Calculated properties

With DFT (PBEsol), we obtain for rock-salt GeSe (space group Fm-3m) a density ρ of 5.85 g cm⁻³, a signed distance to the hull of all other phases (positive above) of 12 meV atom⁻¹ and a total DOS at the Fermi energy of 0.01 per eV per atom. Experiment gives GeSe (Pnma) a density of 5.6 g/cm³. With r²SCAN, against HSE06's band edges, we obtain for the Ar interstitial in rhombohedral BiAlO₃ (space group No. 161) a donor CTL below the CB minimum of 2.06 eV, an acceptor charge transition level referenced to the VBM of 3.91 eV and a deepest defect level measured from the nearest band edge of 2.06 eV. Calculations on Y8HfN11 (space group P4mm) with r2SCAN meta-GGA yield an E_form of -1.7 eV/atom. With optB86b-vdW, we obtain for YGeTe (space group P4/nmm) an E_form of -1.0 eV/atom.